Calculated properties

[hybrid DFT (HSE06)] cubic gallium phosphide, Vac_P-Vac_Ga associate, charge +1, spin 1/2, about Cs symmetry, nucleus: P with 3 Ga at 2.31 to 2.34 Å, 3.6 Å from the atom with the most spin, mean of 2 alike (remark: the isotropic part lacks core polarization): ³¹P A-tensor principal component of least magnitude = 111 MHz, ³¹P principal hyperfine coupling constant (intermediate in magnitude) = 113 MHz, ³¹P A-tensor principal component of greatest magnitude = 167 MHz